{"formula": "oxygen vacancy in amorphous InGaZnO4", "case": "Fermi level at the conduction band edge, relative to ½O2", "xc": "DD-PBE0", "remark": "a learned potential made the glass; not checked against measurements; some of its traps are shallow in r2SCAN, and may ionise in a larger cell", "site-to-site standard deviation of the formation energy in charge state 0 [eV]": 0.48}
{"formula": "chlorine substituting for oxygen in amorphous indium gallium zinc oxide (In:Ga:Zn = 2:1:2)", "case": "EF − E_CBM = 0, vs. ½Cl2 and ½O2", "xc": "DD-PBE0", "remark": "a learned potential made the glass; not checked against measurements; some of its traps are shallow in r2SCAN, and may ionise in a larger cell", "site-to-site standard deviation of the formation energy in charge state -1 [eV]": 1.5}